First-principles data

Task: estimate the HISS result for an O vacancy near the interface of amorphous Al2O3 on bixbyite In2O3(001) (0.0 Å into the amorphous Al2O3 from interface 2, at a site bonded to 2 Al + 2 In) (remark: one site in one model; one charge is only metastable; a nearby site is lower; a lower state of another sort isn't counted; includes a wider rearrangement of the stack; not converged with the cell's size; a lower structure may be missing; the same calculation in HSE06 missed its lab check).
Answer: (+2/+1) charge-transition level measured from the valence-band top of bixbyite In2O3 3.67 eV